Computed values

Formula & System & Method & Bond length d(Nb-H) [Å] & Shortest Nb–Cl bond [Å] & Largest bond length d(Nb–Cl) [Å] & Height above the topmost non-hydrogen atom of the adsorbate-free surface [Å] \\
\hline
Si(100)-(2×1), with one H on each dimer atom & Nb atom (bonded to H and 5 Cl) of intact adsorbed NbCl5, coverage 0.85 per nm² & r2SCAN+rVV10 & 2.03 & 2.26 & 2.33 & 3.2 \\